Calculated properties

HSE06 on r2SCAN geometries run on a-InGaZnO (In:Ga:Zn = 3:1:2), In atom (bonded to 6 O; 3.69 Å from the defect) at interstitial H (charge -1; as H on metal; nearest metals In at 1.9 Å, In at 2.0 Å, Zn at 2.3 Å, Zn at 2.8 Å and In at 3.2 Å) (remark: such values missed their lab check, which had only other elements; a learned potential made the glass; usually not the lowest form at this charge) finished: ¹¹⁵In C_Q = 353 MHz
HSE06 on r2SCAN geometries run on a-InGaZnO (In:Ga:Zn = 2:2:1), In atom (bonded to 5 O; 2.98 Å from the defect) at interstitial H (charge +1; as a hydroxyl; nearest metals In at 2.7 Å, Zn at 2.9 Å, In at 3.0 Å, Zn at 3.0 Å and In at 3.0 Å) (remark: such values missed their lab check, which had only other elements; a learned potential made the glass; includes a lasting rearrangement of the glass) finished: ¹¹⁵In C_Q = 408 MHz
HSE06 on r2SCAN geometries run on a-InGaZnO (In:Ga:Zn = 5:1:6), In atom (bonded to 5 O at 2.01 to 2.22 Å), pristine structure from quench run 5 (remark: such values missed their lab check, which had only other elements; a learned potential made the glass) finished: ¹¹⁵In C_Q = 224 MHz
r2SCAN run on a-InGaZnO (In:Ga:Zn = 3:2:1), In atom (bonded to 6 O at 2.11 to 2.28 Å) (the higher in coupling of 2 such), pristine structure from quench run 5 (remark: such values missed their lab check, which had only other elements; a learned potential made the glass) finished: ¹¹⁵In C_Q = 174 MHz, EFG asymmetry parameter η = 0.68
HSE06 on r2SCAN geometries run on a-InGaZnO (In:Ga:Zn = 3:1:1), In atom (bonded to 5 O; 3.76 Å from the defect) at an O vacancy (charge +2; the missing O was bonded to 2 In and 1 Ga; nearest metals Ga at 2.1 Å, In at 2.2 Å, In at 2.3 Å, In at 3.2 Å and Zn at 3.3 Å) (remark: such values missed their lab check, which had only other elements; a learned potential made the glass; includes a lasting rearrangement of the glass) finished: ¹¹⁵In C_Q = -310 MHz
r2SCAN run on amorphous ternary oxide containing indium and gallium in a mole ratio of 2 to 1, In atom (with a share of the trapped electrons; neighbours O at 2.10, 2.18 and 2.40 Å; H at 2.11 Å; nearest metal In at 2.82 Å; 1.4 Å from the defect) at an O vacancy with one H 2.6 Å away (charge -1; as H on metal; the missing O was bonded to 2 In and 1 Ga; the metals nearest to the vacant site are In at 1.4 Å, In at 1.9 Å, Ga at 2.2 Å, In at 3.4 Å and In at 3.4 Å) (remark: such values missed their lab check, which had only other elements; a learned potential made the glass; metals trap two of the electrons, and in HSE06 such forms are almost never as stable as charge +1) finished: ¹¹⁵In C_Q = -349 MHz, EFG asymmetry parameter η = 0.53
HSE06 on r2SCAN geometries run on amorphous ternary oxide containing indium and zinc in a mole ratio of 5 to 1, In atom (neighbours O at 2.10, 2.11, 2.20 and 2.21 Å; H at 1.83 Å; nearest metal Zn at 3.18 Å; 1.83 Å from the defect) at two interstitial H from a split H2 (charge 0; as one H on metal and a hydroxyl; the metals nearest to either H are In at 1.8 Å, Zn at 2.3 Å, Zn at 2.4 Å, In at 2.8 Å and In at 2.8 Å) (remark: such values missed their lab check, which had only other elements; a learned potential made the glass) finished: ¹¹⁵In C_Q = -281 MHz, EFG asymmetry parameter η = 0.19
r2SCAN run on a-InGaZnO (In:Ga:Zn = 2:3:1), In atom (bonded to 6 O at 2.10 to 2.45 Å), pristine structure from quench run 6 (remark: such values missed their lab check, which had only other elements; a learned potential made the glass) finished: ¹¹⁵In C_Q = -248 MHz, EFG asymmetry parameter η = 0.78
r2SCAN run on a-InGaZnO (In:Ga:Zn = 1:4:1), In atom (bonded to 5 O; 3.10 Å from the defect) at interstitial H (charge -1; as a hydroxyl; nearest metals Ga at 2.4 Å, Ga at 2.5 Å, Ga at 2.6 Å, Ga at 3.0 Å and In at 3.1 Å) (remark: such values missed their lab check, which had only other elements; a learned potential made the glass; metals trap two of the electrons, and in HSE06 such forms are almost never as stable as charge +1; the sign means little, as η is near 1) finished: ¹¹⁵In C_Q = -137 MHz, EFG asymmetry parameter η = 0.90
LAK on r2SCAN geometries run on amorphous ternary oxide containing indium and zinc in a mole ratio of 2 to 1, In atom (neighbours O at 2.07, 2.08, 2.09 and 2.13 Å; nearest metal Zn at 3.22 Å; 2.43 Å from the defect) at an O vacancy (charge +2; the missing O was bonded to 3 In; nearest metals In at 2.4 Å, In at 2.5 Å, Zn at 2.8 Å, In at 3.2 Å and In at 3.4 Å) (remark: such values missed their lab check, which had only other elements; a learned potential made the glass; the sign means little, as η is near 1) finished: ¹¹⁵In C_Q = 133 MHz, EFG asymmetry parameter η = 0.90
HSE06 on r2SCAN geometries run on amorphous In-Ga oxide (In:Ga = 3:1), In atom (bonded to 5 O at 2.04 to 2.30 Å), defect-free, quenched sample 8 (remark: such values missed their lab check, which had only other elements; a learned potential made the glass) finished: ¹¹⁵In C_Q = -338 MHz
r2SCAN run on amorphous ternary oxide containing indium and gallium in a mole ratio of 1 to 1, In atom (bonded to 4 O and 2 H; to 5 O without the defect; 1.94 Å from the defect) at an O vacancy holding two H (charge 0; as two H on metals; the missing O was bonded to 3 In and 1 Ga; nearest metals In at 1.9 Å, In at 2.1 Å, Ga at 2.4 Å, In at 2.5 Å and In at 3.9 Å) (remark: such values missed their lab check, which had only other elements; a learned potential made the glass) finished: ¹¹⁵In C_Q = -240 MHz, EFG asymmetry parameter η = 0.72
HSE06 on r2SCAN geometries run on amorphous ternary oxide containing indium and zinc in a mole ratio of 1 to 2, In atom (bonded to 5 O; 3.57 Å from the defect) at an O vacancy (charge +2; the missing O was bonded to 1 In and 3 Zn; nearest metals Zn at 2.3 Å, In at 2.4 Å, Zn at 2.8 Å, Zn at 2.9 Å and Zn at 3.0 Å) (remark: such values missed their lab check, which had only other elements; a learned potential made the glass) finished: ¹¹⁵In C_Q = 255 MHz
HSE06 on r2SCAN geometries run on amorphous In2O3, In atom (bonded to 5 O at 2.05 to 2.16 Å), defect-free, quenched sample 6 (remark: such values missed their lab check, which had only other elements; a learned potential made the glass) finished: ¹¹⁵In C_Q = -135 MHz
HSE06 on r2SCAN geometries run on a-InGaZnO (In:Ga:Zn = 2:1:2), In atom (bonded to 6 O at 2.10 to 2.50 Å), pristine structure from quench run 7 (remark: such values missed their lab check, which had only other elements; a learned potential made the glass; the sign means little, as η is near 1) finished: ¹¹⁵In C_Q = 152 MHz
r2SCAN run on a-InGaZnO (In:Ga:Zn = 2:1:3), In atom (bonded to 6 O; 3.10 Å from the defect) at an O vacancy (charge +2; the missing O was bonded to 1 In and 3 Zn; nearest metals Zn at 1.9 Å, Zn at 2.1 Å, In at 2.5 Å, Zn at 2.6 Å and Zn at 3.1 Å) (remark: such values missed their lab check, which had only other elements; a learned potential made the glass) finished: ¹¹⁵In C_Q = 142 MHz, EFG asymmetry parameter η = 0.30
r2SCAN run on a-InGaZnO (In:Ga:Zn = 5:1:3), In atom (bonded to 4 O at 2.00 to 2.13 Å), pristine structure from quench run 5 (remark: such values missed their lab check, which had only other elements; a learned potential made the glass) finished: ¹¹⁵In C_Q = 194 MHz, EFG asymmetry parameter η = 0.43
r2SCAN run on amorphous In-Ga-Zn oxide (In:Ga:Zn = 4:1:1), In atom (bonded to 6 O at 2.06 to 2.44 Å), defect-free, quenched sample 7 (remark: such values missed their lab check, which had only other elements; a learned potential made the glass; the sign means little, as η is near 1) finished: ¹¹⁵In C_Q = 170 MHz, EFG asymmetry parameter η = 0.98
r2SCAN run on a-InGaZnO (In:Ga:Zn = 2:1:1), In atom (bonded to 6 O; to 5 O without the defect; 3.33 Å from the defect) at an O vacancy with one H 3.1 Å away (charge -1; as H on metal; the missing O was bonded to 1 Ga and 2 Zn; the metals nearest to the vacant site are Zn at 1.6 Å, Ga at 1.6 Å, Zn at 2.2 Å, Zn at 2.6 Å and In at 3.3 Å) (remark: such values missed their lab check, which had only other elements; a learned potential made the glass; the structure isn't a minimum in HSE06; it may ionize in a larger cell; metals trap two of the electrons, and in HSE06 such forms are almost never as stable as charge +1; the sign means little, as η is near 1) finished: ¹¹⁵In C_Q = -171 MHz, EFG asymmetry parameter η = 0.94
HSE06 on r2SCAN geometries run on amorphous In-Ga-Zn oxide (In:Ga:Zn = 4:2:3), In atom (with a share of the trapped electrons; neighbours O at 2.10, 2.22, 2.24, 2.37 and 2.45 Å; nearest metal In at 2.82 Å; 2.13 Å from the defect) at an O vacancy holding one H (charge -1; as H on metal; the missing O was bonded to 2 In and 2 Zn; nearest metals In at 1.7 Å, In at 2.1 Å, Zn at 2.3 Å, Zn at 2.3 Å and In at 3.2 Å) (remark: such values missed their lab check, which had only other elements; a learned potential made the glass; metals trap two of the electrons, and in HSE06 such forms are almost never as stable as charge +1) finished: ¹¹⁵In C_Q = -268 MHz, EFG asymmetry parameter η = 0.76
LAK on r2SCAN geometries run on InGaZnO4 (amorphous, low density, 5.53 g/cm³), In atom (with a share of the trapped electrons; neighbours O at 2.11, 2.13, 2.38 and 2.56 Å; nearest metal In at 2.81 Å; 1.45 Å from the defect) at an O vacancy with one H 2.2 Å away (charge -1; as H on metal; the missing O was bonded to 2 In and 1 Ga; the metals nearest to the vacant site are In at 1.4 Å, In at 1.9 Å, Ga at 2.9 Å, Zn at 3.0 Å and Ga at 3.1 Å) (remark: such values missed their lab check, which had only other elements; a learned potential made the glass; it may ionize in a larger cell; metals trap two of the electrons, and in HSE06 such forms are almost never as stable as charge +1; the sign means little, as η is near 1) finished: ¹¹⁵In C_Q = -368 MHz, EFG asymmetry parameter η = 0.94
r2SCAN run on amorphous In-Ga-Zn oxide (In:Ga:Zn = 1:2:1), In atom (neighbours O at 2.09, 2.17, 2.18, 2.19 and 2.25 Å; nearest metal Ga at 3.06 Å; 3.38 Å from the defect) at interstitial H (charge +1; as a hydroxyl; nearest metals Ga at 2.4 Å, Ga at 2.5 Å, In at 2.6 Å, Ga at 2.7 Å and In at 3.0 Å) (remark: such values missed their lab check, which had only other elements; a learned potential made the glass; the sign means little, as η is near 1) finished: ¹¹⁵In C_Q = -236 MHz, EFG asymmetry parameter η = 0.98